| Formula | Case | Theory | Result |
|---|---|---|---|
| gaseous TaClBr2⁻ | quartet, anion of: dibromochlorotantalum | ωB97X-D3(BJ) | interatomic distance d(Ta-Cl) 2.378 Å; tantalum–bromine distance (centre to ligand) 2.527 Å; angle between two Ta–Br bonds 122 degrees; θ(Br–Ta–Cl) 119 degrees |
| reactant adduct of the vapor-phase abstraction step TaCl5 + CH3 → TaCl4 + CH3Cl | calculated as a doublet | ωB97X-D3(BJ) | Ta–Cl distance (bond broken in the reaction) 2.31 Å; Ta–Cl Mayer BO (bond cleaved in the reaction) 1.16; C-Cl bond distance (bond that forms during the reaction) 3.26 Å; C–Cl Mayer BO (bond made in the reaction) 0.00 |
| gaseous TaCl(OiPr)4 | - | PBE0-D3(BJ) | central-atom-to-ligand Ta-Cl distance 2.446 Å; min. d(Ta-O) (central atom–ligand) 1.867 Å; longest center-to-ligand Ta-O distance 1.881 Å; intrinsic atomic orbital charge on the central Ta 1.75 e; net Bader charge on the Ta center 2.96 e |
| the gas-phase ligand exchange TaCl5 + AlI3 → TaCl4I + AlClI2 | - | ωB97X-D3(BJ) | R_Ta–Cl (reacting bond in reactant 1) 2.27 Å; Mayer bond index for the Ta-Cl bond that reacts in the first reactant 1.22; q_Hirshfeld(Ta) in the first reactant 0.61 e; Al–I bond length (reacting bond, second reactant) 2.43 Å; Mayer bond order of the second reactant's reacting aluminum–iodine bond 1.29; q(Al) (Hirshfeld, second reactant) 0.35 e |
| gaseous TaCl3Br⁺ | singlet, cation of: bromotrichlorotantalum | ωB97X-D3(BJ) | tantalum–chlorine distance (centre to ligand) 2.203 Å; interatomic distance d(Ta-Br) 2.341 Å; θ(Br–Ta–Cl) 109 degrees; smallest ∠(Cl–Ta–Cl) 109 degrees; max. bond angle Cl-Ta-Cl 110 degrees |
| pre-reactive complex for gas-phase ligand exchange between Ta(CH3)3Cl2 and AlH3 to form TaH(CH3)3Cl and AlH2Cl | multiplicity = 1 | ωB97X-D3(BJ) | Ta–Cl distance (bond broken in the reaction) 2.33 Å; Ta–Cl Mayer BO (bond cleaved in the reaction) 1.16; Al–H distance (bond broken in the reaction) 1.68 Å; Al–H Mayer BO (bond cleaved in the reaction) 0.40; Ta-H bond distance (bond that forms during the reaction) 1.90 Å; Ta–H Mayer BO (bond made in the reaction) 0.50 |
| saddle point for the gas-phase TaCl5 + HI → TaCl4I + HCl protonolysis reaction | on the singlet surface | ωB97X-D3(BJ) | length of the Ta-Cl bond being cleaved 2.53 Å; MBO of the breaking Ta–Cl bond 0.66; length of the H-I bond being cleaved 1.82 Å; MBO of the breaking H–I bond 0.55; forming Ta–I bond length 2.91 Å; Mayer bond index for the forming Ta-I bond 0.61 |
| the gas-phase ligand exchange TaCl5 + Al(N(CH3)2)3 → Ta(N(CH3)2)Cl4 + Al(N(CH3)2)2Cl | - | ωB97X-D3(BJ) | R_Ta–Cl (reacting bond in reactant 1) 2.27 Å; Mayer bond index for the Ta-Cl bond that reacts in the first reactant 1.22; q_Hirshfeld(Ta) in the first reactant 0.61 e; Al–N bond length (reacting bond, second reactant) 1.78 Å; Mayer bond order of the second reactant's reacting aluminum–nitrogen bond 1.11; q(Al) (Hirshfeld, second reactant) 0.58 e |
| TaCl4···CH3Cl product complex formed by gas-phase abstraction from TaCl5 by CH3 | calculated as a doublet | ωB97X-D3(BJ) | Ta–Cl distance (bond broken in the reaction) 2.66 Å; Ta–Cl Mayer BO (bond cleaved in the reaction) 0.37; C-Cl bond distance (bond that forms during the reaction) 1.78 Å; C–Cl Mayer BO (bond made in the reaction) 0.92 |
| the gas-phase ligand exchange TaCl5 + AlH(CH3)2 → TaHCl4 + Al(CH3)2Cl | - | ωB97X-D3(BJ) | R_Ta–Cl (reacting bond in reactant 1) 2.27 Å; Mayer bond index for the Ta-Cl bond that reacts in the first reactant 1.22; q_Hirshfeld(Ta) in the first reactant 0.61 e; Al–H bond length (reacting bond, second reactant) 1.59 Å; Mayer bond order of the second reactant's reacting aluminum–hydrogen bond 0.94; q(Al) (Hirshfeld, second reactant) 0.55 e |
| transition state for protolytic elimination of HCl from TaCl5 + CH3CH(CH3)OH to form Ta(CH3CH(CH3)O)Cl4 in the gas phase | on the singlet surface | ωB97X-D3(BJ) | length of the Ta-Cl bond being cleaved 2.71 Å; MBO of the breaking Ta–Cl bond 0.46; length of the H-O bond being cleaved 1.39 Å; MBO of the breaking H–O bond 0.23; forming Ta–O bond length 1.98 Å; Mayer bond index for the forming Ta-O bond 0.85 |
| exchange reaction TaCl5(g) + Al(CH3)3(g) → Ta(CH3)Cl4(g) + Al(CH3)2Cl(g) | - | ωB97X-D3(BJ) | R_Ta–Cl (reacting bond in reactant 1) 2.27 Å; Mayer bond index for the Ta-Cl bond that reacts in the first reactant 1.22; q_Hirshfeld(Ta) in the first reactant 0.61 e; Al–C bond length (reacting bond, second reactant) 1.96 Å; Mayer bond order of the second reactant's reacting aluminum–carbon bond 1.05; q(Al) (Hirshfeld, second reactant) 0.59 e |
| gaseous TaCl2(NH2)3 | - | PBE0-D3(BJ) | central-atom-to-ligand Ta-Cl distance 2.350 Å; min. d(Ta-N) (central atom–ligand) 1.942 Å; longest center-to-ligand Ta-N distance 1.980 Å; intrinsic atomic orbital charge on the central Ta 1.58 e; net Bader charge on the Ta center 2.75 e |
| bimolecular gas-phase insertion step SiCl2 + TaCl5 → Ta(SiCl3)Cl4 | - | ωB97X-D3(BJ) | Ta···Cl distance for the cleaved bond in the product 4.09 Å; Ta-Cl Mayer BO (cleaved bond, product) 0.03; r(Ta–Si) for the bond formed in the product 2.56 Å; BO_Mayer(Ta–Si) of the new bond in the product 0.85; r(Si–Cl) for the bond formed in the product 2.03 Å; BO_Mayer(Si–Cl) of the new bond in the product 1.24 |
| an intermediate of the gas-phase ligand exchange TaCl5 + Al(CH3)3 → Ta(CH3)Cl4 + Al(CH3)2Cl | singlet, with both the old and the new bonds | ωB97X-D3(BJ) | Ta–Cl distance (bond broken in the reaction) 2.53 Å; Ta–Cl Mayer BO (bond cleaved in the reaction) 0.59; Al–C distance (bond broken in the reaction) 2.14 Å; Al–C Mayer BO (bond cleaved in the reaction) 0.51; Ta-C bond distance (bond that forms during the reaction) 2.35 Å; Ta–C Mayer BO (bond made in the reaction) 0.69 |